Simulation summary

Q: What does DFT-PBEsol give for tetragonal CGe$_{2}$Mn$_{2}$Y (#123)?
A: The N(E) within ~0.2 eV of E$_{F}$ is 0.676 states/eV per atom, the near-E$_{F}$ spin polarization is -24.86 % and the largest local magnetic moment (spin contribution) is 0.553 μB.

Q: What does DFT-PBE give for CsHSO4 (P21/c) (-1% biaxial strain in the (100) plane)?
A: The average electron effective mass is 0.51 m0.